We ran HISS on interstitial H near the interface of amorphous La2O3 on amorphous SiO2 (2.8 Å into the amorphous La2O3 from interface 1, bonded to 1 La + 1 O at charge +1, bonded to 4 La at charge -1) (remark: one site in one model; a metastable level in HSE06; the H stays a proton, with its electrons on the stack's own atoms; the same calculation in HSE06 missed its lab check) and found that its thermodynamic charge-state transition energy (+1/0) measured from the valence band top of amorphous La$_2$O$_3$ is 4.66 eV.

We ran HSE on oxygen vacancy (V_O) close to the interface between amorphous La$_2$O$_3$ and amorphous HfO$_2$ (at a depth of 1.2 Å in amorphous La$_2$O$_3$ from interface 1, with 1 Hf and 3 La nearest neighbors) (remark: one site in one model; includes a wider rearrangement of the stack; not converged with the cell's size; a lower structure may be missing; this method missed its lab check) and found that its thermodynamic charge-state transition energy (+2/+1) measured from the valence band top of amorphous La$_2$O$_3$ is 3.37 eV, its CTL (+2/+1) depth below the a-La$_2$O$_3$ CBM is 1.35 eV, its thermodynamic charge-state transition energy (+2/+1) measured from the valence band top of amorphous HfO$_2$ is 4.06 eV and its CTL (+2/+1) depth below the a-HfO$_2$ CBM is 1.49 eV.